We ran rev-vdW-DF2//r²SCAN+rVV10 on the reaction Zr(PEt3)* + 4 F* → Zr vacancy + ZrF4(PEt3)(g) at a top Zr atom (originally bonded to 6 F; already out on the surface, 6.4 Å from its lattice site) on fluorinated monoclinic ZrO₂(1̄11) surface at a F coverage of 18.0 nm⁻² (rebuilt surface structure, A_cell = 1.33 nm²) (remark: not checked against measurements; a state may be metastable; the surface has many rebuilt forms, and lower ones may exist; the surface is metastable, as it has a lower form) and found that its etch product desorption energy is 2.80 eV.